DFT results

r²SCAN+U+rVV10 run on copper iron rhodium oxide CuFeRh2O5 (space group Cmc2_1, No. 36) finished: energy lowering from the most stable collinear to a spiral spin structure = 0.0 meV per magnetic atom, deviation from collinearity of the nearest mutually rotated spins in the spin spiral = 0.00 degrees, turn angle per unit length of the magnetic spiral = 0 ° per nm
r²SCAN run on ruthenium boride Ru3B (space group P6_322, No. 182), (20-21) surface finished: surface energy σ = 2.0 J/m²